DFT results

r2SCAN, quasi-harmonic to first order run on cubic Li-La-In compound Li₂LaIn (Fm-3m) finished: mean linear thermal expansion at 300 K by r2SCAN = 20.2 10⁻⁶/K, mean Grüneisen parameter at 300 K by r2SCAN = 1.43, thermal pressure coefficient at 300 K by r2SCAN = 2.39 MPa/K
r2SCAN, quasi-harmonic to first order run on tetragonal Ni-Ga compound NiGa₅ (I4/mcm) finished: mean linear thermal expansion at 300 K by r2SCAN = 18.9 10⁻⁶/K, mean Grüneisen parameter at 300 K by r2SCAN = 1.94, thermal pressure coefficient at 300 K by r2SCAN = 4.90 MPa/K
r2SCAN, quasi-harmonic to first order run on BaEu2SiO5 (I4/mcm) finished: mean linear thermal expansion at 300 K by r2SCAN = 15.5 10⁻⁶/K, mean linear thermal expansion from 300 to 1000 K by r2SCAN = 16.5 10⁻⁶/K, mean Grüneisen parameter at 300 K by r2SCAN = 1.93, thermal pressure coefficient at 300 K by r2SCAN = 4.33 MPa/K
r2SCAN, quasi-harmonic to first order run on CaErGa (Pnma) finished: mean linear thermal expansion at 300 K by r2SCAN = 13.5 10⁻⁶/K, mean linear thermal expansion from 300 to 1000 K by r2SCAN = 14.1 10⁻⁶/K, mean Grüneisen parameter at 300 K by r2SCAN = 0.97, thermal pressure coefficient at 300 K by r2SCAN = 1.44 MPa/K
r2SCAN, quasi-harmonic to first order run on rhombohedral Zr₃B₄C (R-3m) finished: mean linear thermal expansion at 300 K by r2SCAN = 5.3 10⁻⁶/K, mean linear thermal expansion from 300 to 1000 K by r2SCAN = 6.8 10⁻⁶/K, mean Grüneisen parameter at 300 K by r2SCAN = 1.42, thermal pressure coefficient at 300 K by r2SCAN = 3.65 MPa/K
r2SCAN, quasi-harmonic to first order run on ErCo3Si2 (Imma) finished: mean linear thermal expansion at 300 K by r2SCAN = 7.9 10⁻⁶/K, mean linear thermal expansion from 300 to 1000 K by r2SCAN = 8.8 10⁻⁶/K, mean Grüneisen parameter at 300 K by r2SCAN = 1.56, thermal pressure coefficient at 300 K by r2SCAN = 4.33 MPa/K
r2SCAN, quasi-harmonic to first order run on Na2Sr2PbO5 (P-1) finished: mean linear thermal expansion at 300 K by r2SCAN = 12.4 10⁻⁶/K, mean linear thermal expansion from 300 to 1000 K by r2SCAN = 13.5 10⁻⁶/K, mean Grüneisen parameter at 300 K by r2SCAN = 1.06, thermal pressure coefficient at 300 K by r2SCAN = 2.51 MPa/K
r2SCAN, quasi-harmonic to first order run on hexagonal TmRh₃B₂ (thulium rhodium boride) (P6/mmm) finished: mean linear thermal expansion at 300 K by r2SCAN = 10.1 10⁻⁶/K, mean linear thermal expansion from 300 to 1000 K by r2SCAN = 11.1 10⁻⁶/K, mean Grüneisen parameter at 300 K by r2SCAN = 2.42, thermal pressure coefficient at 300 K by r2SCAN = 6.79 MPa/K